Relaxed structures from a DFT study of P on Ga's site in GaAlAs2 (P-4m2)

They can include metastable forms and reference structures, such as a clean host or a free molecule. Learned potentials proposed many of the starting structures, and made any amorphous part.

A periodic cell (Al12As24Ga11P), relaxed in r2SCAN with forces of up to 0.18 eV/Å left:
48
Lattice="-4.0142 -8.0284 -5.6691 4.0142 -8.0284 5.6691 -8.0284 4.0142 5.6691" pbc="T T T"
Al -2.034 -10.05 -2.851
Al -6.037 -5.994 -2.829
Al -2.036 -5.997 -2.849
As -6.009 -8.025 -1.452
As -2.002 -8.023 -1.463
As -2.014 -12.035 -1.41
As -6.045 -4.006 -1.406
As -2.011 -4.019 -1.408
Ga -4.025 -12.034 0.011
Ga -3.997 -8.024 -0.025
Ga -0.004 -4.082 -0.001
P -11.994 -4.011 0.042
Ga -8.05 -4.014 0.018
Ga -4.023 -4.017 0.005
As -0.041 -13.934 1.413
As -4.005 -10.016 1.414
As 0.025 -10.003 1.439
As 0.023 -6.061 1.444
As -8.044 -6.036 1.415
As -4.006 -6.029 1.413
As -0.039 -2.116 1.41
As -8.052 -1.995 1.418
As -4.022 -2.017 1.426
Al -6.023 -10.016 2.807
Al -1.999 -10.039 2.834
Al -6.021 -6.02 2.817
Al -2 -6.021 2.836
Al -6.036 -2.015 2.825
Al -2.021 -2.03 2.841
As -6.003 -12.045 4.177
As -6.024 -8.022 4.229
As -1.976 -8.032 4.241
As -6.017 -4.019 4.232
As -6.034 -0.015 4.237
As 2.064 -8.027 4.273
As -2.019 -4.022 4.26
Ga -4.005 -8.036 5.64
Ga -4.01 0.004 5.637
Ga -8.03 -7.965 5.66
Ga 0.029 -8.031 5.695
Ga -8.021 -4.014 5.66
Ga -4.021 -4.025 5.676
As -4.023 -6.045 7.074
As -0.008 -6.016 7.096
As -4.011 -1.997 7.066
Al -5.99 -6.034 8.519
Al -2.025 -6.047 8.487
Al -5.982 -1.994 8.518
